Calculated properties

- TiN(001)/amorphous HfO2/TiN(001) with an excess of 5.2 O atoms nm⁻², Ti atom (bonded to 5 N at 2.04 to 2.14 Å and 1 Cl at 2.42 Å; bonded to the added Cl; in the electrode's outer plane) at Cl on O's site (2.3 Å into the amorphous HfO2 from the electrode's outer plane) in a stack: PBEsol ΔSCF on r²SCAN geometries (remark: atoms' shifts narrowly missed their lab check; one small model of the interface; the stack has a lower, rebuilt form) Ti 2p BE shift vs. the same atom without the defect -0.35 eV, initial-state contribution to the Ti 2p core-level shift relative to the same atom without the defect 0.13 eV, final-state contribution to the Ti 2p core-level shift relative to the same atom without the defect -0.48 eV